Rb₄HfTe₄ in I4̄2m, tetragonal by r²SCAN -> calculated minimum direct band gap 2.746 eV
Sc₂Zn in I4/mmm, tetragonal, (100) slab, film thickness 9.8 Å by DFT-LDA -> density of states within about 0.2 eV of the Fermi energy 1.422 states/eV per atom
Ga₆Al₂As₇Sb in Pmm2, orthorhombic, point defect S_As (site 3 of 4), 1/14 substitution by r²SCAN -> unit cell dimension a 8.083 Å, unit cell dimension b 8.165 Å, c 5.724 Å, ⟨d_NN⟩ (dopant site, 4-fold coordination) 2.488 Å, relative change in volume per atom 0.473 %
TaNbInC in P6̄m2, hexagonal by GGA-PBEsol -> density of states within about 0.4 eV of the Fermi energy 0.416 states/eV per atom
AgCrTiS₄ in P2, monoclinic, point defect V_S⁰ (next to 2 Ag, 1 Cr and 2 Ti), 28 atoms/cell by GGA-PBEsol -> total spin magnetic moment of the cell 12 μ_B, largest on-site spin moment 2.639 μ_B
TiCo3 in R-3m, (0001) surface, 12.3 Å film by r²SCAN (remark: doubtful) -> surface formation energy 2.33 J m⁻²
β-zinc diphosphide in P2₁/c, monoclinic, point defect Be_P (site 1 of 4), 1/32 substitution by r²SCAN -> unit cell dimension a 8.920 Å, unit cell dimension b 7.316 Å, c 7.291 Å, ⟨d_NN⟩ (dopant site, 4-fold coordination) 2.180 Å, relative change in volume per atom -1.119 %
Mg₈Au₂Cu₄AlGa in P2/m, monoclinic by r²SCAN (remark: doubtful: it includes the strain energy of another functional's geometry) -> ΔE_mix vs. R3̄m Mg₄AuCu₂Ga and R3̄m Mg₄AuCu₂Al -0.397 meV per atom
NiO (nickel oxide) in R3̄m, rhombohedral, point defect As_O, 1/14 substitution by PBEsol+DMFT -> largest lasting magnetic moment of any d shell in the paramagnetic regime 1.877 μ_B, instantaneous d-shell moment (maximum over sites) 1.908 μ_B
ordered Mg₀.₅Cd₀.₅S in Cm, monoclinic by r²SCAN -> atomic volume 23.9 Å3/atom
Sr₂CaAs₂O₈ in R3̄m, rhombohedral by r2SCAN+D4 (remark: doubtful: it includes the strain energy of another functional's geometry) -> E_f -2.56 eV/atom
MgTi₃O₆ in R3̄, rhombohedral, (112̄0) slab, film thickness 10.3 Å by HSE -> calculated minimum direct band gap 1.543 eV
Rb₂AuCl in R3̄m, rhombohedral, point defect S_Cl, 1/7 substitution by GGA-PBEsol -> total spin magnetic moment of the cell 0.999 μ_B
KVSe₂ in P6₃/mmc, hexagonal, (112̄0) slab, film thickness 8.7 Å by WC (remark: doubtful: the cells may differ in a second way, such as a distortion that only some of them made, so their differences needn't come from the stated change) -> E_vac − E_F 2.79 eV
Nb₆PtAg in Pm3̄, cubic, point defect Ni_Pt, 1/4 substitution by r²SCAN -> substitution energy E_sub 1.72 eV
BaAlP₂O₈ in P3̄m1, trigonal by optB88-vdW (remark: doubtful: it includes the strain energy of another functional's geometry) -> E_f -2.78 eV/atom
Pd₆Au₃In₂Sb in Immm, orthorhombic, (001) slab, film thickness 19.3 Å by r²SCAN -> surface formation energy 1.21 J m⁻²
SrAg₂GeS₄ in I222, orthorhombic, (001) slab, film thickness 7.6 Å by r²SCAN -> surface formation energy 0.36 J m⁻²
LuSbI₆ in C2, monoclinic, two-dimensional crystal, 2-layer stack by r2SCAN+D4 -> VBM depth below vacuum 6.37 eV
ordered Hf₀.₇₅Ti₀.₂₅Se₂ in P2/m, monoclinic by HSE06+D3 -> calculated minimum direct band gap 0.871 eV
ScNiC₂ in P4/nmm, tetragonal, (100) slab, film thickness 5.0 Å by HSE -> calculated E_gap 0.00 eV
Rb₃NbS₂Te₂ in Fmm2, orthorhombic by GGA-PBEsol (remark: doubtful) -> orientationally averaged effective hole mass (harmonic average) 0.949 m_e
Y₂NCl₃ in Pbcn, orthorhombic, point defect V_Cl⁰ (3-fold site), 24-atom cell, chemical potentials of the pure elements by r2SCAN+rVV10 -> ΔE_f 4.78 eV
θ-TaN in P-6m2, Y substituting for Ta, 1 in 18 by GGA-PBEsol -> density of states within about 0.4 eV of the Fermi energy 0.244 states/eV per atom
In2Al2BAs5 in R3m, Hf substituting for In (site 2 of 2), 1 in 8 by mBEEF (remark: doubtful: it includes the strain energy of another functional's geometry) -> substitution energy E_sub 0.13 eV
NbRhNi₂ in Pmmn, orthorhombic, point defect Pd_Rh, 1/8 substitution by r²SCAN -> unit cell dimension a 4.257 Å, unit cell dimension b 5.265 Å, c 4.614 Å, ⟨d_NN⟩ (dopant site, 12-fold coordination) 2.653 Å, relative change in volume per atom 0.283 %
La2Ni4GaSi3 in P-4m2 by r²SCAN -> unit cell dimension a 4.102 Å, c 9.725 Å
Ti₄GaC₂Se in P6̄m2, hexagonal, (112̄0) slab, film thickness 7.8 Å by GGA-PBEsol -> surface formation energy 2.32 J m⁻²
PtNi₄Cu₄ in I4/mmm, tetragonal, (100) slab, film thickness 7.6 Å by HSE03 (remark: doubtful) -> E_vac − E_F 4.22 eV
Mg5Rh4In in P4/mmm, (110) surface, 4.4 Å film by PET-OMat-S (machine-learned potential) -> surface formation energy 1.23 J m⁻²
TlSnCl₃ (thallium tin trichloride) in P1̄, triclinic by HSE -> calculated largest energy gap near the Fermi level 3.522 eV, calculated highest occupied to lowest unoccupied eigenvalue gap 3.522 eV
Li₂PdI₆ in P3̄1m, trigonal, two-dimensional crystal, 1L by mBEEF -> conduction band minimum below the vacuum level 5.42 eV